Computed values

r2SCAN molecular dynamics run on graphite(0001) slab, one impact of a neutral 36 eV Ar atom, incident along the normal, aimed at a point 0.1 Å from the highest C atom, on a line that passes 0.10 Å from C at the top and 1.36 Å from C at the top, slab at 0 K, depths below the host's highest atom, negative above it (remark: one trajectory, not a mean) finished: gain in potential energy (at 1 fs) = -0.03 eV, gain in potential energy (at 5.9 fs) = 0.20 eV, gain in potential energy (at 10.9 fs) = 2.27 eV, gain in potential energy (at 16.2 fs) = 10.60 eV, gain in potential energy (at 21.7 fs) = 18.37 eV, gain in potential energy (at 24.6 fs) = 18.36 eV
r2SCAN molecular dynamics run on bare Cu(111) surface, one impact of a neutral 5 eV H atom, normal impact on a slab at 0 K, aimed 0.1 Å away from the topmost Cu, with a top Cu atom 0.10 Å off the incident axis and another Cu, 2.1 Å deep, 1.36 Å off it, signed depth from the topmost host atom, negative outward (remark: the total energy wasn't well conserved; one trajectory, not a mean; leaves out the loss to the electrons, which may be larger) finished: gain in potential energy (at 10.3 fs) = -1.21 eV, gain in potential energy (at 51 fs) = 0.24 eV
r2SCAN molecular dynamics run on α-cristobalite SiO2(101) with 4.9 single silanols per nm², recoil ejection of H from the surface, kick along the outward normal to the H atom, which has 1 H-O bond to the surface and is outermost, 1.63 nm² cell at 0 K, one trajectory after a recoil of 7.426 eV finished: gain in potential energy (at 1.46 fs) = 0.95 eV, gain in potential energy (at 3.12 fs) = 3.09 eV, gain in potential energy (at 5.22 fs) = 4.67 eV, gain in potential energy (at 9.16 fs) = 5.32 eV, gain in potential energy (at 14.97 fs) = 5.59 eV
r2SCAN molecular dynamics run on bare W(100) surface, one impact of a neutral 15 eV He atom, θ = 0° from the surface normal, impact parameter b = 0.55 Å (W, top layer) and 1.49 Å (W, depth 1.5 Å), T_slab = 0 K, depth = 0 at the topmost host atom, negative above (remark: one trajectory, not a mean) finished: gain in potential energy (at 0.5 fs) = 0.03 eV, gain in potential energy (at 2.9 fs) = 0.10 eV, gain in potential energy (at 5.3 fs) = 0.27 eV, gain in potential energy (at 7.8 fs) = 1.28 eV, gain in potential energy (at 11 fs) = 11.92 eV, gain in potential energy (at 11.5 fs) = 10.39 eV